Simulation summary

LDA run on Ca2PdPt (Fm-3m) finished: heat of formation = -0.79 eV/atom
HSE06 run on BeZn3S4 (P-43m, No. 215) finished: theoretical E_gap = 4.04 eV
HSE06 run on Ba2YSbO6 (R-3), on the lattice of Ba2BiSbO6 finished: theoretical minimum direct energy gap = 5.155 eV
rSCAN run on HfFeS2 (P-31m) (remark: not the ground state; doubtful: it includes the strain energy of another functional's geometry) finished: heat of formation = -1.00 eV/atom
PBEsol run on Sc2GeS4 (C2/m) finished: volume = 20.9 A^3/atom
r2SCAN run on ScPtGa (P-62m, No. 189) finished: density of states within about 0.2 eV of the Fermi energy = 0.604 states/eV per atom
TM run on GaAl3N3Sb (Cm, No. 8) finished: heat of formation = -0.45 eV/atom
MACE-MPA-0 (machine-learned potential) run on MgH2CdO2Cl2 (P3m1, No. 156) finished: lowest q = 0 optical phonon frequency ν_opt (minus sign if imaginary) = 36.77 cm-1
PET-OMAD-S (machine-learned potential) run on HgZn5S3Te3 (P3m1, No. 156) finished: C44 = 18.90 GPa, isotropic Poisson ratio (VRH) = 0.321, v_L (polycrystal) = 3.844 km/s, transverse wave speed c_T in a polycrystalline solid = 1.975 km/s, elastic-constant Debye temperature T_D = 227.1 K
SevenNet-0 (machine-learned potential) run on Ba3Ti2O7 (Fmm2), -1.5% uniaxial strain along [010] finished: volume = 15.0 A^3/atom
SG4 run on BaZn4GeSi2 (P4/mmm) finished: heat of formation = -0.22 eV/atom
HSE06 run on SrRhZn (P-6m2, No. 187) finished: theoretical E_gap = 0.00 eV